First-principles data

* Hf3Se2S4, 2D form: DFT (PBE) (remark: doubtful: it includes the strain energy of another functional's geometry) energy of mixing from HfSe2 and HfS2 as such sheets -0.491 meV/atom
* Hf2Se3S, 2D form: TPSS (remark: doubtful: it includes the strain energy of another functional's geometry) energy of mixing from HfSe2 and HfS2 as such sheets 1.654 meV/atom